Calculated properties

When SrPdZn6 in P4/mmm is calculated with r²SCAN, the CIELAB lightness L* is 91, the CIE a* is 0.00, the yellowness (b*) is 6 and the chroma in the CIE L*a*b* colour space is 6.
We ran r²SCAN on Y3N2S in P63/mmc and found that its unsigned quadrupole coupling constant (QCC) of S is 4.92 MHz and its maximum sulfur nuclear quadrupole resonance (NQR) frequency is 2.46 MHz.
When BaGdAgSeS2 in Cmcm is calculated with r²SCAN+rVV10, the VB1–VB2 splitting in the spin channel of the VBM is 0.00 eV.
We ran r²SCAN on YSc2P3 in P-3m1 (remark: metallic, and in good metals electrons carry most of the heat) and found that its B/G is 1.46, its compressional wave velocity is 7.06 km s⁻¹, its shear-wave speed cs is 4.22 km s⁻¹, its average sound velocity is 4.67 km s⁻¹, its Debye temperature θD is 511 K and its minimum lattice thermal conductivity κ_min is 1.2 W m-1 K-1.
When potassium tellurite in P-3 is calculated with r²SCAN, the hydrostatic pressure coefficient of the energy gap is -12.6 meV/GPa, the calculated band-gap deformation potential dE_g/d ln V is 0.34 eV, the calculated volume deformation potential of the minimum direct band gap is -0.22 eV and the bulk modulus is 26.9 GPa.
When LaGdN2 in R-3m is calculated with r²SCAN, the m*_DOS (electrons) is 0.64 m_0, the effective density of states in the conduction band at 300 K is 1.3e+19 cm^-3, the energy offset of the next same-spin conduction band is 1.56 eV, the mh* is 0.50 m_0, the hole DOS mass mdh is 2.4 m_0 and the 300 K effective density of valence-band states NV is 9.3e+19 cm^-3.
When KCr3O8 in C2/m is calculated with r²SCAN+U, the stiffness matrix element C11 is 54.7 GPa, the stiffness matrix element C12 is 27.4 GPa, the stiffness matrix element C13 is 9.2 GPa, the stiffness matrix element C22 is 140 GPa, the stiffness matrix element C23 is 28.0 GPa and the stiffness matrix element C33 is 47.3 GPa.
We ran r²SCAN on Mn2NiPtN in P4/mmm and found that its absorption cross section per unit volume of a small sphere in water from 400 to 700 nm is 14 μm²/μm³ and its absorption cross section per unit volume of a small sphere in water from 700 to 1350 nm is 4.8 μm²/μm³.
We ran r²SCAN on FeV2Se4 in Cm and found that its m*_DOS (electrons) is 1.9 m_0, its effective density of states in the conduction band at 300 K is 6.3e+19 cm^-3, its energy offset of the next same-spin conduction band is 0.20 eV, its energy of the opposite-spin conduction band minimum above the CBM is 0.70 eV, its mh* is 1.7 m_0 and its hole DOS mass mdh is 2.0 m_0.
When Ti4Nb2Sn3C3 in C2/c is calculated with r²SCAN, the principal component of the electric field gradient at the niobium site is 3.12 ×10²¹ V/m², the electric field gradient asymmetry η at the niobium nucleus is 0.29, the unsigned quadrupole coupling constant (QCC) of Nb is 24.1 MHz and the maximum niobium nuclear quadrupole resonance (NQR) frequency is 4.00 MHz.
When CoAsTe in Pmn21 is calculated with r²SCAN, the Bader volume averaged over Co sites is 11.8 Å3, the Bader volume averaged over As sites is 19.6 Å3 and the Bader volume averaged over Te sites is 23.8 Å3.
When Y2MgIr2 in Immm is calculated with r²SCAN, the formation enthalpy is -0.80 eV/atom.
When Li3Pd4As in I4/mmm is calculated with HSE, the calculated electronic band gap is 0.00 eV.
We ran r²SCAN shifted to the HSE06 gap + spin-orbit coupling on ordered Sr0.5Ca0.5At2 in P2/m and found that its RI (long-wavelength limit) is 2.10, its ε_inf is 4.41, its refractive index n (λ = 589 nm) is 2.22, its optical anisotropy Δn in the long-wavelength limit is 0.021, its optical birefringence at 589 nm is 0.030 and its Abbe's number is 12.
We ran r²SCAN+rVV10 on RbHgUCl6 in P-31c and found that its mean atomic volume is 35.0 Å3/atom.
When Mg2Ni5GeB2 in P4/mbm is calculated with r²SCAN, the real permittivity ε′ at 633 nm is -2.8 and the Im(ε) at 633 nm is 16.
We ran GW (G₀W₀@r²SCAN) on MgNi2O4 in I41/a and found that its calculated minimum direct band gap is 1.04 eV, its calculated fundamental gap including spin–orbit effects is 0.71 eV, its VBM splitting between the two spin channels is 0.70 eV, its absolute energy difference between the majority- and minority-spin CBMs is 0.90 eV, its spectral weight of the quasiparticle peak at the VBM is 0.66 and its QP weight at the CBM is 0.65.
We ran r²SCAN on K2Na3P3O10 in C2/c and found that its E above hull is 0.0 meV per atom, its atomization energy per atom is 4.87 eV/atom and its density is 2.62 g/cm3.
When MgSb2Se4 in C2/m is calculated with r²SCAN+rVV10, the mean atomic volume is 25.9 Å3/atom.
When K3Sc2CrSe6 in C2/m is calculated with r²SCAN + spin-orbit coupling, the magnetocrystalline anisotropy coefficient is 0.0001 MJ/m³, the magnetic anisotropy energy (MAE) is 0.0003 meV per magnetic atom and the magnetic polarization J (spin only) is 0.12 T.
When Cr2SiO6 in Pnnm is calculated with r²SCAN+U, the magnetization M is 0.44 μ_B/atom.
We ran r²SCAN on Ba3Ir2O9 in R-3c and found that its magnetization M is 0.00 μ_B/atom.
When YPt2Ga3 in P6/mmm is calculated with r²SCAN, the closest Pt–Ga contact distance is 2.62 angstrom and the closest Y–Pt contact distance is 3.08 angstrom.
When Zr2Sb in I4/mmm is calculated with r²SCAN, the real permittivity ε′ at 633 nm is -3.2 and the Im(ε) at 633 nm is 16.
We ran r²SCAN on Sc4CuAgAu2 in R-3m and found that its calculated fundamental gap including spin–orbit effects is 0.00 eV.
We ran r²SCAN on RbGa3 in I-4m2 and found that its Bader volume averaged over Rb sites is 26.9 Å3 and its Bader volume averaged over Ga sites is 24.0 Å3.
When Rb2LiPuF6 in Fm-3m is calculated with r²SCAN+U, the Js is 0.35 T.
When ScNi2Au in P4/mmm is calculated with r²SCAN, the Bader volume averaged over Sc sites is 9.6 Å3, the Bader volume averaged over Ni sites is 13.4 Å3 and the Bader volume averaged over Au sites is 20.0 Å3.
When Ba3AuO in C2/m is calculated with r²SCAN+rVV10, the Bader volume averaged over Ba sites is 34.8 Å3, the Bader volume averaged over Au sites is 52.9 Å3 and the Bader volume averaged over O sites is 20.0 Å3.
We ran r²SCAN on Ca2Ni2Ga3 in C2/m (remark: metallic, and in good metals electrons carry most of the heat) and found that its B/G is 1.76, its compressional wave velocity is 4.99 km s⁻¹, its shear-wave speed cs is 2.84 km s⁻¹, its average sound velocity is 3.15 km s⁻¹, its Debye temperature θD is 357 K and its minimum lattice thermal conductivity κ_min is 0.86 W m-1 K-1.
We ran r²SCAN on KTlBeF6 in P21/m and found that its Bader volume averaged over K sites is 18.2 Å3, its Bader volume averaged over Tl sites is 13.6 Å3, its Bader volume averaged over Be sites is 1.3 Å3 and its Bader volume averaged over F sites is 13.6 Å3.
We ran r²SCAN+U on KNaFeSi4O10 in P-1 and found that its effective mass of electrons at an angle of 2° to the crystallographic a axis is 0.52 m_0, its electron effective mass at 2° from the normal to the ac plane is 0.54 m_0 and its electron effective mass me* at 10° from c is 0.56 m_0.